Computed values

[r²SCAN] Mo3S5Te, substitutional I on the S site (I_{S}) (site 3 of 5) in a sheet, 1/15 substitution (remark: doubtful): ionisation energy = 4.23 eV
[HISS] MgHfNi2Bi2 [I-42d], (110) surface, 6.5 Å film: ionisation energy = 4.14 eV
[HSE06] (100) N2OZr2 surface [I4/mmm], film thickness 10.0 Å: ionisation energy = 5.26 eV
[r²SCAN] (100) BeHg2Te3 surface [Cmc21], film thickness 19.6 Å: ionisation energy = 5.16 eV
[r²SCAN] (11-20) AsCdSbSn surface [R3m], film thickness 4.4 Å: ionisation energy = 5.20 eV
[r2SCAN+D3(BJ)] ordered WS1.5Te0.5 [Cm], two-dimensional structure, N = 2 layers (remark: doubtful): ionisation energy = 5.92 eV
[HSE06] LiMgH3 [R-3], (11-20) surface, 7.4 Å film: ionisation energy = 6.01 eV
[PBEsol] (0001) MgNiO3 surface [R-3], film thickness 9.0 Å: ionisation energy = 7.45 eV